Simulation summary

| Formula | Space group | Method | Mn-projected ⟨ω<sub>ph</sub>⟩ [1/cm] | N-projected ⟨ω<sub>ph</sub>⟩ [1/cm] |
|---|---|---|---|---|
| antiperovskite Mn4N | Pm-3m | r²SCAN | 190 | 544 |